DFT results

r²SCAN run on excess boron atom in a-Ti₃₅Si₂₂N₄₃, in one cell, at the highest saddle of the easiest endless path, with nearby atoms N 1.90, Si 1.96, Ti 2.03, Si 2.09, Ti 2.16, Ti 2.24 Å away, without zero-point energy (remark: not checked against measurements; for H in metallic glasses such barriers are mostly above the measured ones; a learned potential made the glass) finished: activation energy of permeation per B atom, w.r.t. α-rhombohedral B = 2.30 eV
RPBE on rescaled r2SCAN geometries run on an extra N atom in amorphous Mo2C, in one cell, at the highest saddle of the easiest endless path, with nearby atoms Mo 1.92, Mo 1.99, Mo 2.08, Mo 2.15 Å away, without zero-point energy (remark: not checked against measurements; a cell of the glass isn't fully settled; the settled glass's own saddles weren't calculated, which makes the barrier unsure; for H in metallic glasses such barriers are mostly above the measured ones; a learned potential made the glass) finished: per-atom activation energy of the permeation coefficient with N₂ gas as the reference state = 1.59 eV, energy barrier to diffusion E_diff = 2.48 eV
PBEsol on rescaled r2SCAN geometries run on excess fluorine atom in a-W₄N, mean over sampled cells, zero-point vibrations neglected (remark: not checked against measurements; an unconverged hop may be higher; a cell of the glass isn't fully settled; the settled glass's own saddles weren't calculated, which makes the barrier unsure; for H in metallic glasses such barriers are mostly above the measured ones; a learned potential made the glass) finished: per-atom activation energy of the permeation coefficient with F₂ gas as the reference state = 0.42 eV
r²SCAN run on excess fluorine atom in a-Ir₄₅Ta₅₅, mean over sampled cells, zero-point vibrations neglected (remark: not checked against measurements; the search's rougher settings may have chosen the wrong site or path; an unconverged hop may be higher; for H in metallic glasses such barriers are mostly above the measured ones; a learned potential made the glass) finished: per-atom activation energy of the permeation coefficient with F₂ gas as the reference state = -0.54 eV
RPBE on rescaled r2SCAN geometries run on excess hydrogen atom in a-Ti₄₂C₁₇N₄₁, in one cell, at the highest saddle of the easiest endless path, with nearby atoms C 1.43, C 1.52, Ti 1.87, Ti 1.95 Å away, without zero-point energy (remark: not checked against measurements; for H in metallic glasses such barriers are mostly above the measured ones; a learned potential made the glass) finished: per-atom activation energy of the permeation coefficient with H₂ gas as the reference state = 1.25 eV, energy barrier to diffusion E_diff = 1.54 eV
PBEsol on rescaled r2SCAN geometries run on excess nitrogen atom in a-Ta₄N, one supercell, top saddle on the easiest periodic (endless) path, surrounded by Ta at 1.98, 1.99, 2.04, 2.08 Å, no zero-point energy (remark: not checked against measurements; exchange with the host's own atoms wasn't searched, and may be easier; for H in metallic glasses such barriers are mostly above the measured ones; a learned potential made the glass) finished: per-atom activation energy of the permeation coefficient with N₂ gas as the reference state = -0.37 eV, energy barrier to diffusion E_diff = 2.52 eV
r²SCAN run on an extra C atom in amorphous Ta50C25N25, in one cell, at the highest saddle of the easiest endless path, with nearby atoms N 1.92, Ta 2.10, Ta 2.16, Ta 2.18, Ta 2.33 Å away, without zero-point energy (remark: not checked against measurements; exchange with the host's own atoms wasn't searched, and may be easier; for H in metallic glasses such barriers are mostly above the measured ones; a learned potential made the glass) finished: apparent activation energy of permeation per atom, diamond reference = 3.17 eV
PBEsol on rescaled r2SCAN geometries run on an extra C atom in amorphous Ru37Ta37N26, in one cell, at the highest saddle of the easiest endless path, with nearby atoms Ru 1.83, Ru 1.88, Ru 2.02, Ru 2.11 Å away, without zero-point energy (remark: not checked against measurements; an unconverged hop may be higher; for H in metallic glasses such barriers are mostly above the measured ones; a learned potential made the glass) finished: apparent activation energy of permeation per atom, diamond reference = 1.47 eV, energy barrier to diffusion E_diff = 1.81 eV
RPBE on rescaled r2SCAN geometries run on excess chlorine atom in a-Ta₅₀N₃₂O₁₈, mean over sampled cells, zero-point vibrations neglected (remark: not checked against measurements; a cell of the glass isn't fully settled; the settled glass's own saddles weren't calculated, which makes the barrier unsure; an unconverged hop may be higher; leaves out a cell with no converged saddle; for H in metallic glasses such barriers are mostly above the measured ones; a learned potential made the glass) finished: per-atom activation energy of the permeation coefficient with Cl₂ gas as the reference state = 3.24 eV
PBEsol on rescaled r2SCAN geometries run on excess argon atom in a-TaN, in one cell, at the highest saddle of the easiest endless path, with nearby atoms Ta 2.41, Ta 2.43, N 2.45, Ta 2.47, N 2.48, N 2.56, Ta 2.57, N 2.60 Å away, without zero-point energy (remark: not checked against measurements; a saddle's energy may be too low, if the glass itself settled; for H in metallic glasses such barriers are mostly above the measured ones; a learned potential made the glass) finished: permeation activation energy E_perm per argon atom, from the gas phase = 8.28 eV, energy barrier to diffusion E_diff = 5.26 eV
r²SCAN run on excess helium atom in a-WSi₂, single model, transition state limiting the easiest long-range path, neighbours W (2.05 Å), Si (2.21 Å), Si (2.36 Å), ZPE not included (remark: not checked against measurements; for H in metallic glasses such barriers are mostly above the measured ones; a learned potential made the glass) finished: permeation activation energy E_perm per helium atom, from the gas phase = 3.92 eV
RPBE on rescaled r2SCAN geometries run on excess nitrogen atom in a-W₂C, in one cell, at the highest saddle of the easiest endless path, with nearby atoms W 2.04, W 2.05, W 2.07, W 2.32, W 2.37, W 2.56 Å away, without zero-point energy (remark: not checked against measurements; for H in metallic glasses such barriers are mostly above the measured ones; a learned potential made the glass) finished: per-atom activation energy of the permeation coefficient with N₂ gas as the reference state = 1.99 eV
PBEsol on rescaled r2SCAN geometries run on excess hydrogen atom in a-Ta₅₀C₂₅N₂₅, in one cell, at the highest saddle of the easiest endless path, with nearby atoms Ta 1.74, Ta 1.75, N 1.89, Ta 2.06 Å away, without zero-point energy (remark: not checked against measurements; for H in metallic glasses such barriers are mostly above the measured ones; a learned potential made the glass) finished: per-atom activation energy of the permeation coefficient with H₂ gas as the reference state = 0.84 eV, energy barrier to diffusion E_diff = 1.46 eV
RPBE on rescaled r2SCAN geometries run on excess argon atom in a-Ta₄N₅, in one cell, at the highest saddle of the easiest endless path, with nearby atoms Ta 2.41, N 2.42, N 2.46, N 2.46, Ta 2.47, N 2.49, N 2.60, N 2.65, Ta 2.79, Ta 2.85, Ta 2.88, Ta 3.06 Å away, without zero-point energy (remark: not checked against measurements; a cell of the glass isn't fully settled; the settled glass's own saddles weren't calculated, which makes the barrier unsure; for H in metallic glasses such barriers are mostly above the measured ones; a learned potential made the glass) finished: permeation activation energy E_perm per argon atom, from the gas phase = 8.80 eV
PBEsol on rescaled r2SCAN geometries run on excess carbon atom in a-Ta₅₀N₃₂O₁₈, one supercell, saddle-point configuration of the least-barrier path connecting periodic images, distances to N 1.46 Å and to Ta 2.15, 2.17, 2.26, 2.27, 2.60 Å, classical (no ZPE) (remark: not checked against measurements; for H in metallic glasses such barriers are mostly above the measured ones; a learned potential made the glass) finished: apparent activation energy of permeation per atom, diamond reference = 2.77 eV
r²SCAN run on excess chlorine atom in a-Mo₂C, in one cell, at the highest saddle of the easiest endless path, with nearby atoms Mo 2.22, Mo 2.29, Mo 2.29, Mo 2.48, Mo 2.62 Å away, without zero-point energy (remark: not checked against measurements; an unconverged hop may be higher; for H in metallic glasses such barriers are mostly above the measured ones; a learned potential made the glass) finished: per-atom activation energy of the permeation coefficient with Cl₂ gas as the reference state = 4.91 eV
r²SCAN run on excess chlorine atom in a-Ti₄₂C₁₇N₄₁, in one cell, at the highest saddle of the easiest endless path, with nearby atoms Ti 2.21, Ti 2.30, Ti 2.33, C 2.36 Å away, without zero-point energy (remark: not checked against measurements; an unconverged hop may be higher; for H in metallic glasses such barriers are mostly above the measured ones; a learned potential made the glass) finished: per-atom activation energy of the permeation coefficient with Cl₂ gas as the reference state = 2.70 eV
PBEsol on rescaled r2SCAN geometries run on excess oxygen atom in a-TaB₂, single model, transition state limiting the easiest long-range path, neighbours B (1.40 Å), Ta (1.99 Å), Ta (2.03 Å), ZPE not included (remark: not checked against measurements; an unconverged hop may be higher; for H in metallic glasses such barriers are mostly above the measured ones; a learned potential made the glass) finished: permeability activation energy E_Φ per atom referenced to ³O₂(g) = 0.04 eV, energy barrier to diffusion E_diff = 2.44 eV
PBEsol on rescaled r2SCAN geometries run on excess chlorine atom in a-W₂C, in one cell, at the highest saddle of the easiest endless path, with nearby atoms W 2.28, W 2.35, W 2.35, W 2.40, C 2.41, C 2.48, W 2.88 Å away, without zero-point energy (remark: not checked against measurements; for H in metallic glasses such barriers are mostly above the measured ones; a learned potential made the glass) finished: per-atom activation energy of the permeation coefficient with Cl₂ gas as the reference state = 4.78 eV
r²SCAN run on excess carbon atom in a-Ta₅₀Si₂₀N₃₀, mean over sampled cells, zero-point vibrations neglected (remark: not checked against measurements; a cell of the glass isn't fully settled; the settled glass's own saddles weren't calculated, which makes the barrier unsure; for H in metallic glasses such barriers are mostly above the measured ones; a learned potential made the glass) finished: apparent activation energy of permeation per atom, diamond reference = 2.16 eV
PBEsol on rescaled r2SCAN geometries run on excess carbon atom in a-Ti₄₇N₃₃O₂₀, mean over sampled cells, zero-point vibrations neglected (remark: not checked against measurements; an unconverged hop may be higher; the chain of hops may not join up in DFT; for H in metallic glasses such barriers are mostly above the measured ones; a learned potential made the glass) finished: apparent activation energy of permeation per atom, diamond reference = 3.57 eV
PBEsol on rescaled r2SCAN geometries run on excess sulfur atom in a-TiN, in one cell, at the highest saddle of the easiest endless path, with nearby atoms Ti 2.22, Ti 2.25, Ti 2.32, Ti 2.39, Ti 2.47 Å away, without zero-point energy (remark: not checked against measurements; an unconverged hop may be higher; for H in metallic glasses such barriers are mostly above the measured ones; a learned potential made the glass) finished: permeability activation energy E_Φ per atom referenced to ³S₂(g) = 1.53 eV
r²SCAN run on an extra C atom in amorphous W4N, in one cell, at the highest saddle of the easiest endless path, with nearby atoms W 1.93, W 1.98, W 2.18, W 2.23, W 2.36 Å away, without zero-point energy (remark: not checked against measurements; for H in metallic glasses such barriers are mostly above the measured ones; a learned potential made the glass) finished: apparent activation energy of permeation per atom, diamond reference = 1.84 eV, energy barrier to diffusion E_diff = 2.93 eV
RPBE on rescaled r2SCAN geometries run on excess fluorine atom in a-Ru₃₇Ta₃₇N₂₆, mean over sampled cells, zero-point vibrations neglected (remark: not checked against measurements; for H in metallic glasses such barriers are mostly above the measured ones; a learned potential made the glass) finished: per-atom activation energy of the permeation coefficient with F₂ gas as the reference state = -0.02 eV
PBEsol on rescaled r2SCAN geometries run on excess carbon atom in a-Ru₇₀Ta₃₀, in one cell, at the highest saddle of the easiest endless path, with nearby atoms Ru 1.92, Ru 2.03, Ta 2.07, Ta 2.17 Å away, without zero-point energy (remark: not checked against measurements; for H in metallic glasses such barriers are mostly above the measured ones; a learned potential made the glass) finished: apparent activation energy of permeation per atom, diamond reference = 1.17 eV, energy barrier to diffusion E_diff = 1.50 eV